| formula | theory | remark | ΔE(terrace → step foot) [eV] |
|---|---|---|---|
| one Ru adatom at the triangular-microfaceted B step of the Os(0001) surface | r²SCAN+rVV10 | functionals disagree on its spin | -0.730 |